First-principles data

- monoclinic HfO2 in P21/c, N on O's site next to N on O's site, charge +2, spin 1, on the O site with 3 Hf at a mean 2.08 Å and the O site with 3 Hf at a mean 2.08 Å, about C1 symmetry, nucleus: Hf with 5 O at 2.01 to 2.16 Å and 2 N at 2.22 to 2.35 Å, 2.22 Å from the atom with the most spin: r2SCAN on HSE06 geometries net spin on the atom (in its Voronoi cell) 0.079 electrons
- diamond cubic Si in Fd-3m, nearest-neighbor As_Si–Zn_Si pair, charge +1, spin 1, about C3v symmetry, nucleus: Si with 3 Si at 2.33 to 2.35 Å and 1 Zn at 2.44 Å, 2.44 Å from the atom with the most spin, mean of 3 alike: HSE06 hybrid DFT (remark: the ground state is unsure; probably depends on the cell's size) net spin on the atom (in its Voronoi cell) 0.210 electrons, net s spin on the atom (in its PAW sphere) 0.008 electrons, net p spin on the atom (in its PAW sphere) 0.088 electrons, net d spin on the atom (in its PAW sphere) 0.003 electrons
- 4H-SiC in P63mc, N on C's site next to O on C's site, 4H polytype, charge 0, spin 1/2, on the hexagonal site of C and the quasi-cubic site of C, about Cs symmetry, nucleus: Si with 3 C at 1.86 to 2.00 Å and 1 Si at 2.47 Å, 2.47 Å from the atom with the most spin: DD-PBE0 on HSE06 geometries (remark: this charge is never the stable one) net spin on the atom (in its Voronoi cell) 0.017 electrons
- alpha-quartz SiO2, nearest-neighbor C_Si–Sn_Si pair, charge +1, spin 1/2, about C1 symmetry, nucleus: Si with 4 O at 1.61 to 1.62 Å, 3.44 Å from the atom with the most spin: PBEsol on HSE06 geometries net spin on the atom (in its Voronoi cell) 0.000 electrons
- beta-Si3N4, Fe_Si, charge +1, spin 5/2, about Cs symmetry, nucleus: Si with 4 N at 1.72 to 1.76 Å, 3.17 Å from the atom with the most spin: PBEsol on HSE06 geometries (remark: a state with opposed spins is lower; not HSE06's ground state; not a gapped ground state in this method) net spin on the atom (in its Voronoi cell) 0.006 electrons